Relaxed structures from a DFT study of the Ga vacancy at the Ga core of the 30° Shockley partial in GaP (F-43m)

They can include metastable forms and reference structures, such as a clean host or a free molecule. Learned potentials proposed many of the starting structures, and made any amorphous part.

The defect in the perfect supercell (Ga287P288, net moment 3 μB), relaxed in r2SCAN:
575
Lattice="20.0321 -18.8864 0 20.0321 18.8864 0 0 0 15.4207" pbc="T T T"
Ga 18.918 -15.738 1.925
P 18.919 -13.376 1.924
P 25.596 -13.376 1.924
Ga 14.466 -12.592 1.924
Ga 21.145 -12.589 1.924
P 14.467 -10.23 1.924
P 21.146 -10.228 1.924
P 27.823 -10.227 1.924
Ga 10.014 -9.444 1.925
Ga 16.693 -9.442 1.924
Ga 23.373 -9.441 1.924
Ga 30.049 -9.438 1.92
P 10.014 -7.082 1.925
P 16.693 -7.081 1.924
P 23.377 -7.08 1.921
P 30.047 -7.079 1.924
Ga 12.24 -6.295 1.925
Ga 18.919 -6.293 1.924
Ga 25.607 -6.293 1.921
Ga 32.272 -6.294 1.889
P 5.562 -3.934 1.925
P 12.24 -3.934 1.925
P 18.918 -3.932 1.925
P 25.597 -3.933 1.924
P 32.27 -3.934 1.924
Ga 34.495 -3.15 1.921
Ga 7.788 -3.147 1.924
Ga 14.466 -3.146 1.924
Ga 21.144 -3.146 1.924
Ga 27.824 -3.149 1.922
P 1.11 -0.786 1.924
P 7.788 -0.786 1.924
P 14.465 -0.785 1.925
P 21.143 -0.785 1.925
P 27.821 -0.788 1.924
P 34.498 -0.788 1.924
Ga 3.336 0.001 1.924
Ga 10.014 0.002 1.924
Ga 16.691 0.003 1.925
Ga 23.369 0.001 1.924
Ga 30.049 -0.011 1.921
Ga 36.722 0 1.924
P 3.337 2.362 1.924
P 10.014 2.363 1.924
P 16.69 2.364 1.925
P 23.368 2.362 1.925
P 30.049 2.354 1.921
P 36.724 2.361 1.925
Ga 5.563 3.15 1.924
Ga 25.595 3.148 1.924
Ga 32.273 3.145 1.924
Ga 12.239 3.151 1.924
Ga 18.916 3.151 1.925
P 12.238 5.511 1.923
P 18.916 5.512 1.924
P 25.594 5.509 1.925
P 32.273 5.507 1.924
Ga 7.789 6.299 1.924
Ga 14.46 6.306 1.918
Ga 21.142 6.298 1.925
Ga 27.82 6.294 1.924
P 14.458 8.671 1.915
P 21.141 8.659 1.925
P 27.82 8.656 1.925
Ga 16.684 9.45 1.92
Ga 23.367 9.444 1.925
P 16.676 11.808 1.915
P 23.366 11.805 1.925
Ga 18.907 12.595 1.918
Ga 25.593 12.592 1.925
P 18.915 14.954 1.924
Ga 21.141 15.74 1.924
Ga 28.936 -6.294 3.85
P 15.574 5.518 3.849
Ga 13.35 9.45 3.848
P 13.349 11.808 3.843
P 20.021 11.807 3.849
Ga 15.573 12.593 3.848
Ga 20.029 -18.885 3.852
P 20.03 -16.524 3.852
Ga 22.256 -15.737 3.852
P 15.58 -13.377 3.852
P 22.257 -13.376 3.852
Ga 17.805 -12.59 3.852
Ga 24.483 -12.589 3.852
P 11.128 -10.231 3.852
P 17.806 -10.229 3.852
P 24.484 -10.228 3.852
Ga 13.354 -9.443 3.852
Ga 20.032 -9.441 3.852
Ga 26.71 -9.441 3.851
P 13.354 -7.082 3.852
P 20.034 -7.08 3.851
P 26.71 -7.081 3.852
Ga 8.9 -6.295 3.853
Ga 15.58 -6.294 3.852
Ga 22.261 -6.293 3.851
P 8.901 -3.934 3.852
P 15.579 -3.933 3.852
P 22.257 -3.933 3.851
P 28.934 -3.934 3.852
P 35.609 -3.933 3.851
Ga 4.448 -3.147 3.852
Ga 11.127 -3.146 3.852
Ga 17.805 -3.145 3.852
Ga 24.484 -3.147 3.851
Ga 31.16 -3.149 3.85
P 4.449 -0.786 3.852
P 11.127 -0.785 3.852
P 17.804 -0.783 3.853
P 24.483 -0.786 3.852
P 31.16 -0.788 3.852
P 37.836 -0.786 3.852
Ga 6.675 0.001 3.852
Ga 13.352 0.002 3.852
Ga 20.03 0.002 3.852
Ga 26.709 0 3.851
Ga 33.386 -0.001 3.851
P 6.675 2.362 3.852
P 13.352 2.364 3.852
P 20.029 2.364 3.853
P 26.708 2.361 3.852
P 33.386 2.36 3.852
Ga 22.256 3.15 3.852
Ga 28.935 3.144 3.851
Ga 35.611 3.148 3.852
Ga 8.901 3.15 3.852
Ga 15.576 3.154 3.85
P 8.901 5.511 3.852
P 22.255 5.511 3.853
P 28.935 5.506 3.851
Ga 11.127 6.299 3.851
Ga 17.801 6.3 3.851
Ga 24.481 6.296 3.852
Ga 31.16 6.294 3.852
P 11.126 8.659 3.851
P 17.799 8.661 3.85
P 24.48 8.657 3.853
Ga 20.026 9.446 3.851
Ga 26.707 9.443 3.853
P 26.706 11.804 3.853
Ga 22.25 12.593 3.85
P 22.254 14.953 3.852
Ga 17.802 15.739 3.852
Ga 18.917 -15.738 5.78
P 18.918 -13.377 5.78
P 25.595 -13.376 5.779
Ga 14.467 -12.59 5.78
Ga 21.144 -12.589 5.78
P 14.467 -10.229 5.78
P 21.145 -10.229 5.779
P 27.821 -10.228 5.779
Ga 10.015 -9.444 5.78
Ga 16.693 -9.442 5.78
Ga 23.371 -9.442 5.779
P 10.014 -7.083 5.78
P 16.695 -7.081 5.78
P 23.371 -7.081 5.779
P 30.045 -7.081 5.779
Ga 12.24 -6.295 5.78
Ga 18.921 -6.293 5.78
Ga 25.597 -6.294 5.779
Ga 32.268 -6.292 5.78
P 5.561 -3.934 5.78
P 12.24 -3.934 5.78
P 18.918 -3.932 5.779
P 25.596 -3.933 5.779
P 32.271 -3.933 5.78
Ga 7.787 -3.147 5.78
Ga 14.466 -3.146 5.779
Ga 21.144 -3.146 5.779
Ga 27.822 -3.147 5.779
Ga 34.498 -3.148 5.78
P 1.11 -0.786 5.78
P 7.788 -0.786 5.78
P 14.465 -0.784 5.779
P 21.144 -0.785 5.779
P 27.821 -0.786 5.779
P 34.498 -0.787 5.78
Ga 3.336 0.001 5.78
Ga 10.013 0.002 5.78
Ga 16.69 0.005 5.779
Ga 23.37 0.001 5.779
Ga 30.047 -0.001 5.78
Ga 36.723 0 5.78
P 3.337 2.362 5.78
P 10.013 2.362 5.779
P 16.689 2.368 5.78
P 23.369 2.362 5.779
P 30.047 2.36 5.78
P 36.724 2.361 5.78
Ga 5.562 3.149 5.78
Ga 25.595 3.148 5.779
Ga 32.273 3.147 5.78
Ga 12.239 3.151 5.779
Ga 18.916 3.152 5.78
P 12.238 5.511 5.779
P 18.914 5.513 5.78
P 25.595 5.509 5.78
P 32.273 5.508 5.78
Ga 7.789 6.298 5.779
Ga 14.462 6.301 5.779
Ga 21.14 6.298 5.78
Ga 27.822 6.293 5.78
P 14.462 8.662 5.779
P 21.138 8.66 5.78
P 27.821 8.655 5.78
Ga 10.015 9.445 5.779
Ga 16.687 9.447 5.78
Ga 23.366 9.445 5.78
P 16.685 11.807 5.78
P 23.362 11.805 5.78
Ga 18.912 12.594 5.78
Ga 25.591 12.591 5.78
P 18.915 14.954 5.78
Ga 21.141 15.74 5.78
Ga 20.029 -18.886 7.707
P 20.03 -16.525 7.707
Ga 22.256 -15.737 7.707
P 15.58 -13.377 7.707
P 22.257 -13.376 7.707
Ga 17.805 -12.59 7.707
Ga 24.483 -12.589 7.707
P 11.128 -10.231 7.707
P 17.806 -10.229 7.707
P 24.483 -10.228 7.707
Ga 13.354 -9.443 7.707
Ga 20.033 -9.441 7.707
Ga 26.71 -9.442 7.708
P 13.354 -7.082 7.707
P 20.034 -7.08 7.708
P 26.71 -7.081 7.707
Ga 8.9 -6.295 7.707
Ga 15.58 -6.294 7.707
Ga 22.261 -6.293 7.708
Ga 28.936 -6.294 7.709
P 8.901 -3.934 7.707
P 15.579 -3.933 7.707
P 22.257 -3.933 7.707
P 28.934 -3.934 7.707
P 35.609 -3.933 7.709
Ga 4.448 -3.147 7.707
Ga 11.127 -3.147 7.707
Ga 17.805 -3.145 7.707
Ga 24.484 -3.147 7.708
Ga 31.16 -3.149 7.709
P 4.449 -0.786 7.707
P 11.127 -0.786 7.707
P 17.804 -0.783 7.707
P 24.483 -0.786 7.707
P 31.16 -0.788 7.707
P 37.836 -0.786 7.707
Ga 6.675 0.001 7.707
Ga 13.352 0.002 7.707
Ga 20.03 0.002 7.707
Ga 26.709 0 7.708
Ga 33.386 -0.001 7.708
P 6.675 2.362 7.707
P 13.351 2.364 7.707
P 20.029 2.364 7.707
P 26.708 2.361 7.708
P 33.386 2.36 7.707
Ga 22.256 3.15 7.707
Ga 28.935 3.144 7.709
Ga 35.611 3.148 7.707
Ga 8.901 3.15 7.707
Ga 15.576 3.154 7.709
P 8.901 5.51 7.707
P 15.574 5.518 7.71
P 22.255 5.511 7.707
P 28.935 5.506 7.708
Ga 11.127 6.299 7.708
Ga 17.801 6.3 7.708
Ga 24.481 6.296 7.707
Ga 31.16 6.294 7.708
P 11.126 8.659 7.708
P 17.799 8.661 7.709
P 24.48 8.657 7.707
Ga 13.35 9.45 7.711
Ga 20.026 9.446 7.709
Ga 26.707 9.443 7.707
P 13.349 11.808 7.717
P 20.021 11.807 7.71
P 26.706 11.804 7.707
Ga 15.573 12.593 7.711
Ga 22.25 12.593 7.709
P 22.254 14.953 7.707
Ga 17.802 15.739 7.708
Ga 18.918 -15.738 9.635
P 18.919 -13.376 9.635
P 25.596 -13.376 9.635
Ga 14.466 -12.592 9.635
Ga 21.145 -12.589 9.635
P 14.467 -10.23 9.635
P 21.146 -10.228 9.635
P 27.823 -10.228 9.635
Ga 10.014 -9.444 9.635
Ga 16.693 -9.443 9.635
Ga 23.373 -9.441 9.635
Ga 30.049 -9.438 9.638
P 10.014 -7.082 9.635
P 16.693 -7.081 9.635
P 23.377 -7.08 9.638
P 30.046 -7.079 9.635
Ga 12.24 -6.295 9.635
Ga 18.919 -6.293 9.635
Ga 25.607 -6.293 9.638
P 5.562 -3.934 9.635
P 12.24 -3.934 9.635
P 18.918 -3.932 9.635
P 25.597 -3.933 9.635
P 32.27 -3.935 9.636
Ga 34.495 -3.151 9.639
Ga 7.788 -3.147 9.635
Ga 14.466 -3.146 9.635
Ga 21.144 -3.146 9.635
Ga 27.824 -3.149 9.636
P 1.11 -0.786 9.635
P 7.788 -0.786 9.635
P 14.465 -0.785 9.635
P 21.143 -0.785 9.634
P 27.821 -0.788 9.635
P 34.498 -0.788 9.635
Ga 3.336 0.001 9.635
Ga 10.014 0.002 9.635
Ga 16.691 0.003 9.634
Ga 23.369 0.001 9.635
Ga 30.049 -0.011 9.639
Ga 36.722 0 9.635
P 3.337 2.362 9.635
P 10.014 2.363 9.635
P 16.69 2.364 9.634
P 23.368 2.362 9.635
P 30.049 2.354 9.638
P 36.724 2.361 9.635
Ga 5.562 3.15 9.635
Ga 25.595 3.148 9.635
Ga 32.273 3.144 9.636
Ga 12.239 3.151 9.635
Ga 18.916 3.151 9.634
P 12.238 5.511 9.636
P 18.916 5.512 9.635
P 25.594 5.509 9.635
P 32.273 5.507 9.636
Ga 7.789 6.299 9.635
Ga 14.46 6.306 9.641
Ga 21.142 6.298 9.634
Ga 27.82 6.294 9.635
P 14.458 8.671 9.644
P 21.141 8.658 9.635
P 27.82 8.656 9.635
Ga 16.684 9.45 9.639
Ga 23.367 9.444 9.635
P 16.675 11.808 9.644
P 23.366 11.805 9.635
Ga 18.907 12.595 9.641
Ga 25.593 12.591 9.634
P 18.915 14.954 9.636
Ga 21.141 15.74 9.635
Ga 32.272 -6.294 9.671
P 20.031 -16.524 11.562
Ga 22.257 -15.736 11.563
P 15.579 -13.379 11.563
P 22.258 -13.375 11.563
Ga 17.805 -12.591 11.562
Ga 24.485 -12.587 11.563
P 11.127 -10.231 11.562
P 17.806 -10.23 11.563
P 24.487 -10.226 11.563
Ga 13.353 -9.443 11.562
Ga 20.032 -9.442 11.562
Ga 26.715 -9.437 11.565
P 13.353 -7.082 11.562
P 20.033 -7.081 11.563
P 26.725 -7.079 11.568
Ga 8.9 -6.295 11.562
Ga 15.579 -6.294 11.562
Ga 22.26 -6.293 11.563
Ga 28.97 -6.295 11.584
P 8.901 -3.934 11.562
P 15.579 -3.933 11.562
P 22.257 -3.933 11.562
P 28.936 -3.935 11.561
P 35.61 -3.934 11.565
Ga 31.173 -3.182 11.586
Ga 4.449 -3.147 11.562
Ga 11.127 -3.147 11.562
Ga 17.804 -3.146 11.562
Ga 24.484 -3.147 11.563
P 4.449 -0.786 11.562
P 11.127 -0.786 11.562
P 17.804 -0.784 11.562
P 24.482 -0.786 11.562
P 31.163 -0.803 11.569
P 37.836 -0.787 11.562
Ga -0.003 0.001 11.563
Ga 6.675 0.002 11.562
Ga 13.352 0.002 11.562
Ga 20.03 0.002 11.562
Ga 26.709 -0.001 11.563
Ga 33.383 -0.008 11.565
P 6.676 2.363 11.562
P 13.352 2.363 11.562
P 20.029 2.363 11.562
P 26.707 2.361 11.562
P 33.385 2.356 11.563
Ga 22.256 3.15 11.562
Ga 28.934 3.144 11.563
Ga 35.61 3.145 11.563
Ga 8.901 3.15 11.563
Ga 15.577 3.151 11.562
P 8.902 5.511 11.562
P 15.577 5.512 11.563
P 22.255 5.51 11.562
P 28.934 5.506 11.563
Ga 11.127 6.3 11.563
Ga 17.802 6.3 11.562
Ga 24.481 6.296 11.562
Ga 31.159 6.294 11.562
P 11.127 8.658 11.564
P 17.801 8.66 11.563
P 24.48 8.657 11.562
Ga 20.027 9.445 11.562
Ga 26.707 9.443 11.562
Ga 13.34 9.477 11.582
P 13.322 11.826 11.612
P 20.027 11.806 11.563
P 26.706 11.804 11.562
Ga 15.543 12.593 11.582
Ga 22.253 12.593 11.562
P 22.255 14.953 11.562
Ga 17.801 15.739 11.564
Ga 18.916 -15.741 13.49
P 18.917 -13.379 13.49
P 25.6 -13.37 13.49
Ga 14.466 -12.592 13.49
Ga 21.144 -12.59 13.49
P 14.466 -10.23 13.49
P 21.145 -10.229 13.49
P 27.834 -10.215 13.49
Ga 10.014 -9.444 13.49
Ga 16.692 -9.443 13.49
Ga 23.372 -9.441 13.49
Ga 30.07 -9.405 13.489
P 10.014 -7.082 13.49
P 16.693 -7.081 13.49
P 23.375 -7.08 13.49
P 30.116 -7.056 13.489
Ga 12.24 -6.295 13.49
Ga 18.919 -6.294 13.49
Ga 25.604 -6.294 13.49
P 32.272 -4.009 13.49
P 5.562 -3.934 13.49
P 12.24 -3.934 13.49
P 18.918 -3.932 13.49
P 25.598 -3.933 13.49
Ga 27.827 -3.151 13.49
Ga 34.471 -3.181 13.49
Ga 7.788 -3.147 13.49
Ga 14.466 -3.146 13.49
Ga 21.144 -3.146 13.49
P 1.112 -0.785 13.49
P 7.788 -0.786 13.49
P 14.465 -0.785 13.49
P 21.143 -0.785 13.49
P 27.821 -0.788 13.49
P 34.49 -0.803 13.49
Ga 3.338 0.003 13.49
Ga 10.014 0.002 13.49
Ga 16.691 0.003 13.49
Ga 23.369 0.001 13.49
Ga 30.049 -0.008 13.49
Ga 36.719 -0.01 13.49
P 3.339 2.365 13.49
P 10.014 2.362 13.49
P 16.69 2.364 13.49
P 23.368 2.362 13.49
P 30.047 2.356 13.49
P 36.72 2.355 13.49
Ga 25.595 3.148 13.49
Ga 32.272 3.145 13.49
Ga 5.566 3.153 13.49
Ga 12.239 3.15 13.49
Ga 18.916 3.151 13.49
P 12.239 5.51 13.49
P 18.916 5.511 13.49
P 25.594 5.509 13.49
P 32.272 5.507 13.49
Ga 7.797 6.305 13.49
Ga 14.463 6.301 13.49
Ga 21.142 6.298 13.49
Ga 27.82 6.294 13.49
P 14.462 8.659 13.49
P 21.141 8.658 13.49
P 27.82 8.656 13.49
Ga 16.685 9.449 13.49
Ga 23.367 9.444 13.49
P 16.689 11.808 13.49
P 23.367 11.805 13.49
Ga 18.913 12.593 13.49
Ga 25.593 12.592 13.49
P 18.917 14.954 13.49
Ga 21.142 15.741 13.49
P 20.031 -16.524 15.418
Ga 22.257 -15.736 15.417
P 15.579 -13.379 15.417
P 22.258 -13.375 15.417
Ga 17.805 -12.591 15.418
Ga 24.485 -12.587 15.417
P 11.127 -10.231 15.418
P 17.806 -10.229 15.417
P 24.487 -10.226 15.417
Ga 13.353 -9.443 15.418
Ga 20.032 -9.442 15.418
Ga 26.715 -9.437 15.415
P 13.353 -7.082 15.418
P 20.033 -7.08 15.417
P 26.725 -7.079 15.411
Ga 8.9 -6.295 15.418
Ga 15.579 -6.294 15.418
Ga 22.26 -6.293 15.417
Ga 28.971 -6.295 15.395
P 8.901 -3.934 15.418
P 15.579 -3.933 15.418
P 22.257 -3.933 15.417
P 28.936 -3.935 15.419
P 35.611 -3.933 15.415
Ga 31.173 -3.181 15.395
Ga 4.449 -3.147 15.418
Ga 11.127 -3.147 15.418
Ga 17.804 -3.145 15.418
Ga 24.484 -3.147 15.416
P 4.449 -0.786 15.418
P 11.127 -0.786 15.418
P 17.804 -0.784 15.418
P 24.482 -0.786 15.417
P 31.163 -0.803 15.411
P 37.836 -0.787 15.418
Ga -0.003 0.001 15.417
Ga 6.675 0.002 15.417
Ga 13.352 0.002 15.418
Ga 20.03 0.002 15.418
Ga 26.709 -0.001 15.417
Ga 33.384 -0.008 15.415
P 6.676 2.363 15.418
P 13.352 2.363 15.417
P 20.029 2.363 15.418
P 26.707 2.361 15.417
P 33.385 2.356 15.417
Ga 22.256 3.15 15.418
Ga 28.934 3.144 15.417
Ga 35.61 3.145 15.417
Ga 8.901 3.15 15.417
Ga 15.577 3.151 15.418
P 8.902 5.511 15.418
P 15.577 5.512 15.417
P 22.255 5.51 15.418
P 28.934 5.506 15.417
Ga 11.127 6.3 15.416
Ga 17.802 6.3 15.417
Ga 24.481 6.296 15.418
Ga 31.159 6.294 15.418
P 11.127 8.658 15.415
P 17.801 8.66 15.417
P 24.48 8.657 15.418
Ga 20.027 9.445 15.417
Ga 26.707 9.443 15.418
Ga 13.34 9.477 15.398
P 13.324 11.826 15.37
P 20.027 11.806 15.417
P 26.706 11.804 15.418
Ga 15.544 12.594 15.398
Ga 22.253 12.593 15.418
P 22.255 14.953 15.418
Ga 17.802 15.739 15.416
